DFT results

Formula & Symmetry & System & Theory & Remark & Result \\
\hline
antiperovskite Ca3SnO & Pm-3m & +1.5% biaxial strain in the (110) plane & DFT (PBEsol) & - & minimum optical phonon frequency ω$_{min}$ at the Γ point (imaginary modes negative) 102.5 cm-1 \\
rhombohedral ordered Mg$_{0.8}$Zn$_{0.2}$Se & R$\bar{3}$m & - & DFT (PBEsol) & - & elastic stiffness constant C$_{13}$ 38.40 GPa; elastic stiffness constant C$_{33}$ 126.0 GPa; elastic stiffness constant C$_{44}$ 40.79 GPa; Poisson's ratio from the Hill-averaged bulk and shear moduli 0.248; speed of sound (longitudinal, polycrystalline) 5.124 km/s; transverse sound velocity v$_t$ of the polycrystalline aggregate 2.967 km/s \\
triclinic VYS$_4$ & P$\bar{1}$ & 3 GPa & DD-RSH-CAM & - & calculated energy gap 2.55 eV \\
monoclinic Zn$_4$CuAu & C2/m & - & hybrid DFT (HSE06) & - & cell volume per atom 14.6 Å3/atom \\
tetragonal IrMo$_7$ & I4/mmm & - & PET-OMat-S (machine-learned potential) & - & minimum optical phonon frequency ω$_{min}$ at the Γ point (imaginary modes negative) 56.83 cm-1 \\
orthorhombic AlIrRuTa & Pmmm & - & DFT (r2SCAN) & - & formation energy from the elements -0.70 eV/atom \\
LiIrSe2 & P-3m1 & on the lattice of LiIrS2 & DFT (PBEsol) & doubtful & static dielectric constant κ 22.0 \\
orthorhombic ordered Zn$_{0.5}$Cd$_{0.5}$Cl$_2$ & P222$_1$ & - & OFR2 & doubtful & hole effective mass (harmonic mean over directions) 1.293 m_e \\